Computed values

crystal & theory & remark & result \\
\hline
single fluorine atom on a suspended single-layer 1H-MoS$_2$ membrane with one sulfur atom missing from its upper side & transition-state theory on rev-vdW-DF2 on r²SCAN+rVV10 geometries & not checked against measurements; bonds of the sheet break open; the atom probably desorbs more easily than it passes; rough, by a factor of ten or more; no tunnelling & log₁₀ of the TST rate in s⁻¹ for crossing the sheet, starting where a guest arriving from above lands, 25 °C -83.6; log₁₀ of the TST rate in s⁻¹ for crossing the sheet, starting where a guest arriving from above lands, 400 °C -29.9 \\
one Ar atom on free-standing graphene with a divacancy rebuilt as three pentagons and three heptagons & transition-state theory on rev-vdW-DF2 on r²SCAN+rVV10 geometries & not checked against measurements; bonds of the sheet break open; the path crosses beside the opening; rough, by a factor of ten or more; no tunnelling & log10 k (through-sheet barrier-crossing rate k in s⁻¹ per opening, from gas at 1 bar, 25 °C) -332.5; log10 k (through-sheet barrier-crossing rate k in s⁻¹ per opening, from gas at 1 bar, 400 °C) -144.3 \\